Relaxed structures from a DFT study of CH3 adsorbed on Al/Cu-terminated η2-CuAl(001) (axes b < c < a)

They can include metastable forms and reference structures, such as a clean host or a free molecule. Learned potentials proposed many of the starting structures, and made any amorphous part.

A slab (Al60CCu55H3), relaxed in rev-vdW-DF2 with the first 80 atoms held:
119
Lattice="11.861 0 0 -5.7262 10.3872 0 0 0 27.5" pbc="T T F"
Al 3.222 1.439 6
Cu 5.719 1.651 6.026
Al -0.295 3.516 6
Cu 2.202 3.728 6.026
Al 8.048 5.594 6
Cu -1.315 5.806 6.026
Al 4.531 7.671 6
Cu 7.028 7.883 6.026
Al 1.013 9.749 6
Cu 3.511 9.961 6.026
Al 8.217 1.863 6.053
Al 4.699 3.94 6.053
Al 1.182 6.018 6.053
Al -2.335 8.095 6.053
Al 6.008 10.173 6.053
Cu 1.074 1.818 7.314
Cu 9.417 3.895 7.314
Cu 5.9 5.973 7.314
Cu 2.382 8.05 7.314
Cu -1.135 10.128 7.314
Cu 10.333 1.429 7.399
Cu 6.815 3.507 7.399
Cu 3.298 5.584 7.399
Cu -0.219 7.662 7.399
Cu -3.737 9.739 7.399
Al 5.745 1.694 8.638
Al 2.228 3.772 8.638
Al -1.29 5.849 8.638
Al 7.054 7.926 8.638
Al 3.536 10.004 8.638
Al 2.954 0.985 8.86
Al -0.563 3.063 8.86
Al 7.78 5.14 8.86
Al 4.263 7.217 8.86
Al 0.745 9.295 8.86
Al 0.163 0.276 9.083
Al 8.507 2.353 9.083
Al 4.989 4.431 9.083
Al 1.472 6.508 9.083
Al -2.046 8.586 9.083
Cu 7.436 0.541 10.321
Cu 3.919 2.618 10.321
Cu 0.401 4.696 10.321
Cu -3.116 6.773 10.321
Cu 5.227 8.851 10.321
Cu 4.834 0.152 10.406
Cu 1.317 2.229 10.406
Cu -2.201 4.307 10.406
Cu 6.143 6.384 10.406
Cu 2.625 8.462 10.406
Al 9.552 0.107 11.668
Cu 0.189 0.319 11.694
Al 2.686 0.531 11.72
Al 6.035 2.185 11.668
Cu 8.532 2.397 11.694
Al -0.832 2.608 11.72
Al 2.517 4.262 11.668
Cu 5.015 4.474 11.694
Al 7.512 4.686 11.72
Al -1 6.34 11.668
Cu 1.497 6.551 11.694
Al 3.995 6.763 11.72
Al -4.518 8.417 11.668
Cu -2.02 8.629 11.694
Al 0.477 8.841 11.72
Cu 7.404 0.486 12.982
Cu 3.886 2.564 12.982
Cu 0.369 4.641 12.982
Cu -3.148 6.718 12.982
Cu 5.195 8.796 12.982
Cu 4.802 0.097 13.067
Cu 1.284 2.175 13.067
Cu -2.233 4.252 13.067
Cu 6.111 6.33 13.067
Cu 2.593 8.407 13.067
Al 0.214 0.362 14.305
Al 8.557 2.44 14.305
Al 5.04 4.517 14.305
Al 1.523 6.595 14.305
Al -1.995 8.672 14.305
Al 5.79 1.76 14.534
Al 2.269 3.84 14.534
Al -1.25 5.918 14.534
Al 7.09 7.998 14.534
Al 3.544 10.017 14.621
Al 4.318 7.236 14.729
Al 0.735 9.352 14.73
Al 2.982 1.04 14.755
Al -0.529 3.12 14.753
Al 7.815 5.191 14.755
Cu 10.26 1.306 16.042
Cu 6.738 3.377 16.068
Cu 3.214 5.453 16.07
Cu -0.293 7.525 16.07
Cu -3.812 9.608 16.068
Cu 7.724 0.974 16.176
Cu 4.188 3.061 16.179
Cu 0.673 5.155 16.193
Cu -2.859 7.223 16.179
Cu 5.468 9.312 16.176
Al 0.592 1.005 17.107
Al 8.938 3.08 17.108
Al 5.416 5.168 17.109
Al 1.942 7.305 17.107
Al -1.606 9.316 17.109
Cu 4.364 7.399 17.212
Cu 0.855 9.471 17.212
Cu 3.061 1.149 17.261
Al 5.552 1.319 17.318
Cu -0.464 3.231 17.259
Al 2.01 3.395 17.309
Cu 7.872 5.312 17.261
Al -1.515 5.476 17.309
Al 6.819 7.576 17.318
Al 3.39 9.755 17.677
C 3.72 10.31 19.558
H 10.524 0.023 19.762
H 8.961 0.886 19.782
H 3.313 9.555 20.25

A slab (Al60CCu55H3), relaxed in rev-vdW-DF2 with the first 80 atoms held:
119
Lattice="11.861 0 0 -5.7262 10.3872 0 0 0 27.5" pbc="T T F"
Al 3.222 1.439 6
Cu 5.719 1.651 6.026
Al -0.295 3.516 6
Cu 2.202 3.728 6.026
Al 8.048 5.594 6
Cu -1.315 5.806 6.026
Al 4.531 7.671 6
Cu 7.028 7.883 6.026
Al 1.013 9.749 6
Cu 3.511 9.961 6.026
Al 8.217 1.863 6.053
Al 4.699 3.94 6.053
Al 1.182 6.018 6.053
Al -2.335 8.095 6.053
Al 6.008 10.173 6.053
Cu 1.074 1.818 7.314
Cu 9.417 3.895 7.314
Cu 5.9 5.973 7.314
Cu 2.382 8.05 7.314
Cu -1.135 10.128 7.314
Cu 10.333 1.429 7.399
Cu 6.815 3.507 7.399
Cu 3.298 5.584 7.399
Cu -0.219 7.662 7.399
Cu -3.737 9.739 7.399
Al 5.745 1.694 8.638
Al 2.228 3.772 8.638
Al -1.29 5.849 8.638
Al 7.054 7.926 8.638
Al 3.536 10.004 8.638
Al 2.954 0.985 8.86
Al -0.563 3.063 8.86
Al 7.78 5.14 8.86
Al 4.263 7.217 8.86
Al 0.745 9.295 8.86
Al 0.163 0.276 9.083
Al 8.507 2.353 9.083
Al 4.989 4.431 9.083
Al 1.472 6.508 9.083
Al -2.046 8.586 9.083
Cu 7.436 0.541 10.321
Cu 3.919 2.618 10.321
Cu 0.401 4.696 10.321
Cu -3.116 6.773 10.321
Cu 5.227 8.851 10.321
Cu 4.834 0.152 10.406
Cu 1.317 2.229 10.406
Cu -2.201 4.307 10.406
Cu 6.143 6.384 10.406
Cu 2.625 8.462 10.406
Al 9.552 0.107 11.668
Cu 0.189 0.319 11.694
Al 2.686 0.531 11.72
Al 6.035 2.185 11.668
Cu 8.532 2.397 11.694
Al -0.832 2.608 11.72
Al 2.517 4.262 11.668
Cu 5.015 4.474 11.694
Al 7.512 4.686 11.72
Al -1 6.34 11.668
Cu 1.497 6.551 11.694
Al 3.995 6.763 11.72
Al -4.518 8.417 11.668
Cu -2.02 8.629 11.694
Al 0.477 8.841 11.72
Cu 7.404 0.486 12.982
Cu 3.886 2.564 12.982
Cu 0.369 4.641 12.982
Cu -3.148 6.718 12.982
Cu 5.195 8.796 12.982
Cu 4.802 0.097 13.067
Cu 1.284 2.175 13.067
Cu -2.233 4.252 13.067
Cu 6.111 6.33 13.067
Cu 2.593 8.407 13.067
Al 0.214 0.362 14.305
Al 8.557 2.44 14.305
Al 5.04 4.517 14.305
Al 1.523 6.595 14.305
Al -1.995 8.672 14.305
Al 5.787 1.762 14.534
Al 2.267 3.841 14.534
Al -1.254 5.921 14.534
Al 3.582 10.07 14.534
Al 7.061 7.939 14.621
Al 7.836 5.158 14.73
Al 4.252 7.275 14.73
Al 2.988 1.043 14.753
Al -0.529 3.114 14.755
Al 0.773 9.35 14.755
Cu -3.81 9.615 16.043
Cu 10.255 1.3 16.068
Cu 6.732 3.376 16.07
Cu 3.224 5.447 16.07
Cu -0.295 7.531 16.068
Cu 7.706 0.983 16.179
Cu 4.19 3.078 16.193
Cu 0.659 5.145 16.179
Cu -2.876 7.235 16.176
Cu 5.516 9.284 16.176
Al 0.594 1.003 17.108
Al 8.934 3.091 17.109
Al 5.46 5.228 17.107
Al 1.912 7.238 17.109
Al -1.617 9.314 17.108
Cu 7.882 5.321 17.212
Cu 4.372 7.394 17.212
Cu 3.054 1.154 17.259
Al 5.527 1.317 17.308
Cu -0.471 3.235 17.261
Al 2.003 3.399 17.309
Al -1.524 5.499 17.318
Cu 0.852 9.459 17.261
Al 3.343 9.629 17.318
Al 6.907 7.677 17.678
C 7.234 8.232 19.559
H -3.549 8.313 19.772
H 6.766 9.205 19.777
H 6.807 7.487 20.25
